Calculated properties

crystal & symmetry & theory & E$_{form}$ [eV/atom] \\
\hline
Ta$_{3}$Si$_{4}$C$_{5}$Ge$_{2}$ & Cm, no. 8 & r2SCAN & 0.15 \\